DFT results

- TiSi2(131) surface step CH2CHCH(ad) → CHCHCH(ad) + H(ad) (Strukturbericht C54, Si/Ti-terminated, cell edges a < b < c): harmonic transition-state theory on r²SCAN+rVV10//rev-vdW-DF2 (remark: the same calculation in rev-vdW-DF2 missed its lab check on barriers) log10 of the forward rate coefficient in s⁻¹ at 200 °C 6.4, log10 of the forward rate coefficient in s⁻¹ at 300 °C 7.5, log10 of the forward rate coefficient in s⁻¹ at 400 °C 8.2, log10 of the reverse rate constant in s⁻¹ at 300 °C, per site at unit coverages 8.2
- conversion of surface-bound HCHO to surface-bound HCO and one H adatom on Ir(111) with acac preadsorbed at an areal density of 3.1 nm⁻², 1.61 nm² cell, acac: acetylacetonate: harmonic transition-state theory on RPBE//rev-vdW-DF2 (remark: the layer rearranges into a higher form than its reference, and a lower one may exist; the layer has a lower arrangement that the search missed; the search may have missed a lower arrangement of the layer; the saddle is mainly another motion than the bond's breaking; the reactant is unbound in this method, so this means little) log10 of the forward rate coefficient in s⁻¹ at 200 °C 12.1, log10 of the forward rate coefficient in s⁻¹ at 300 °C 12.2, log10 of the forward rate coefficient in s⁻¹ at 400 °C 12.3
- the reaction SiH3CH3* → CH3* + SiH3* on Co/Si-terminated CoSi(100) precovered with 6.8 CH3 per nm², 1.17 nm² cell: harmonic transition-state theory on RPBE//rev-vdW-DF2 (remark: the layer rearranges into a higher form than its reference, and a lower one may exist; the reactant is unbound in this method, so this means little) log10 of the forward rate coefficient in s⁻¹ at 200 °C -5.2, log10 of the forward rate coefficient in s⁻¹ at 300 °C -2.1, log10 of the forward rate coefficient in s⁻¹ at 400 °C 0.1
- CHCHCHCHC* → CHCHCHC* + CH* on HfSi(210) (Si-term., b < c < a): harmonic transition-state theory on rev-vdW-DF2 (remark: this method missed its lab check on barriers; the barrier may be too low, as DFT didn't follow the whole path) log10 of the forward rate coefficient in s⁻¹ at 200 °C 1.9, log10 of the forward rate coefficient in s⁻¹ at 300 °C 3.9, log10 of the forward rate coefficient in s⁻¹ at 400 °C 5.2, log10 of the reverse rate constant in s⁻¹ at 300 °C, per site at unit coverages 3.9
- H2O* + O* → 2 OH* on Mo(110) with 8.0 O/nm² precoverage, simulation cell of 1.12 nm² in the surface plane: harmonic transition-state theory on RPBE//rev-vdW-DF2 (remark: the layer rearranges into a higher form than its reference, and a lower one may exist) log10 of the forward rate constant in s⁻¹ at 200 °C, per site at unit coverages 7.0, log10 of the forward rate constant in s⁻¹ at 300 °C, per site at unit coverages 8.0, log10 of the forward rate constant in s⁻¹ at 400 °C, per site at unit coverages 8.6, log10 of the reverse rate constant in s⁻¹ at 300 °C, per site at unit coverages 7.4
- the reaction CH4* → CH3* + H* on Al-terminated NiAl(100): harmonic transition-state theory on optB88-vdW//rev-vdW-DF2 (remark: the same calculation in rev-vdW-DF2 missed its lab check on barriers) log10 of the forward rate coefficient in s⁻¹ at 200 °C 1.4, log10 of the forward rate coefficient in s⁻¹ at 300 °C 2.8, log10 of the forward rate coefficient in s⁻¹ at 400 °C 3.9, log10 of the reverse rate constant in s⁻¹ at 300 °C, per site at unit coverages -2.4, log₁₀ of the surface reaction probability per collision from the gas phase at 300 °C -8.4
- the reaction Al(CH3)3F* + PtF5* → Al(CH3)2F* + Pt(CH3)F5* on Pt(111): harmonic transition-state theory on rev-vdW-DF2 (remark: this method missed its lab check on barriers; a bond is so stretched that an adsorbate may be little more than its pieces; a lower minimum lies just before the saddle; only an estimate, as no saddle converged) log10 of the forward rate constant in s⁻¹ at 200 °C, per site at unit coverages 1.7, log10 of the forward rate constant in s⁻¹ at 300 °C, per site at unit coverages 3.6, log10 of the forward rate constant in s⁻¹ at 400 °C, per site at unit coverages 4.9
- CH2N* → CH2* + N* on η2-CuAl(001) (Al/Cu-terminated, axis convention b < c < a): harmonic transition-state theory on RPBE//rev-vdW-DF2 (remark: a structure isn't fully relaxed) log10 of the forward rate coefficient in s⁻¹ at 200 °C -7.4, log10 of the forward rate coefficient in s⁻¹ at 300 °C -3.8, log10 of the forward rate coefficient in s⁻¹ at 400 °C -1.2
- dissociation of adsorbed RhCl(CO)2 into adsorbed Rh(CO)2 and Cl on C2H5-precovered Al/Rh-terminated RhAl(110) (4.0 C2H5/nm²), simulation cell of 1.01 nm² in the surface plane: harmonic transition-state theory on r²SCAN+rVV10//rev-vdW-DF2 (remark: the same calculation in rev-vdW-DF2 missed its lab check on clean surfaces' barriers; may be too fast, as any rise to the separated fragments isn't counted) log10 of the forward rate coefficient in s⁻¹ at 200 °C 10.4, log10 of the forward rate coefficient in s⁻¹ at 300 °C 10.8, log10 of the forward rate coefficient in s⁻¹ at 400 °C 11.1, decadic logarithm of the reactive sticking coefficient at 300 °C in the absence of blocking by the layer 0.0
- reaction Ta(NH3)Cp(CO)3* → Ta(NH3)Cp(CO)2* + CO* on N-terminated ε-TaN(10-11): harmonic transition-state theory on rev-vdW-DF2 (remark: this method missed its lab check on barriers; the barrier may be too low, as DFT didn't follow the whole path) log10 of the forward rate coefficient in s⁻¹ at 200 °C 8.1, log10 of the forward rate coefficient in s⁻¹ at 300 °C 8.9, log10 of the forward rate coefficient in s⁻¹ at 400 °C 9.4
- reaction Rh(cyclo[CH2CH2CHCHCH2CHCHCH])(acac)* → Rh(acac)* + cyclo[CH2CH2CHCHCH2CHCHCH]* on Rh(100), acac: acetylacetonate: harmonic transition-state theory on rev-vdW-DF2 (remark: this method missed its lab check on barriers; only an estimate, as no saddle converged) log10 of the forward rate coefficient in s⁻¹ at 200 °C 1.2, log10 of the forward rate coefficient in s⁻¹ at 300 °C 3.4, log10 of the forward rate coefficient in s⁻¹ at 400 °C 5.0, log10 of the reverse rate constant in s⁻¹ at 300 °C, per site at unit coverages 0.1
- decomposition of adsorbed RuCl2(CO)3 to adsorbed RuCl2(CO)2 and adsorbed CO on Ru(0001) with 3.9 preadsorbed Cl atoms per nm², simulation cell of 1.02 nm² in the surface plane: harmonic transition-state theory on rev-vdW-DF2 (remark: this method missed its lab check on clean surfaces' barriers; the layer rearranges into a higher form than its reference, and a lower one may exist; the saddle has no imaginary mode on a rigid slab; may be too fast, as any rise to the separated fragments isn't counted) log10 of the forward rate coefficient in s⁻¹ at 200 °C 10.7, log10 of the forward rate coefficient in s⁻¹ at 300 °C 10.9, log10 of the forward rate coefficient in s⁻¹ at 400 °C 11.0